DFT results

Within GFN1-xTB (tight binding), GeSi5N8 in I-4 (+1.5% uniaxial strain along [110], other dimensions held) is found to have an elastic strain energy of 2.574 meV atom⁻¹ and a uniaxial stress σ (positive in tension) of 5.152 GPa.
Within SevenNet-0 (machine-learned potential), Mg3SSe2 in #156 is found to have a wavenumber of the lowest-lying optical phonon at the Brillouin zone centre (negative if imaginary) of 50.71 cm-1.
In2YAlN4 in #82 was studied in DFT (r2SCAN) (remark: doubtful), where its hole conductivity effective mass (directional harmonic mean) equals 2.127 m_e.
Within HSE06@PBE, Lu2CH2 in #119 is found to have a calculated smallest valence-to-conduction band gap at the same k-point of 2.180 eV.
Hg2PBr in #160 (-1.5% biaxial strain parallel to (0001)) was studied in PBE+D3(BJ), where its average volume per atom equals 29.1 Å³ per atom.
Within DFT-PBEsol, Sc3SbSeTe5 in #8 is found to have a density ρ of 5.639 g/cm^3, a mean NN distance of 2.821 angstrom, a lattice parameter a of 20.07 angstrom, a b-axis lattice constant of 4.067 angstrom, a cell parameter along the c axis of 7.071 angstrom and a conventional unit cell angle β of 96.60 deg.
Within DFT-PBE, Pt6ZnSn in #123 (under uniaxial strain of -1.2% in the [001] direction) is found to have a lattice parameter a of 5.674 angstrom, a cell parameter along the c axis of 3.949 angstrom, a density ρ of 17.69 g/cm^3, a mean NN distance of 2.796 angstrom, a minimum distance from Sn to its nearest neighbors of 2.837 angstrom and a distance from tin to the furthest atom in its first coordination sphere of 2.844 angstrom.
Within rev-vdW-DF2, ordered Ge0.25Sn0.75O in #8 is found to have a density ρ of 5.975 g/cm^3, a mean NN distance of 2.073 angstrom, a lattice parameter a of 4.962 angstrom, a b-axis lattice constant of 4.682 angstrom, a cell parameter along the c axis of 11.80 angstrom and a conventional unit cell angle β of 92.34 deg.